Simulation summary

HSE06 run on Si-I, Se substitutional (Se(Si)), charge +1, spin 1/2, about Td symmetry, nucleus: Si with 3 Si at 2.34 Å and 1 Se at 2.53 Å, with the most spin, mean of 4 alike finished: local spin population from Voronoi analysis = 0.114 electrons, s-orbital spin population in the atom's PAW sphere = 0.003 electrons, integrated p spin density inside the atomic PAW sphere = 0.039 electrons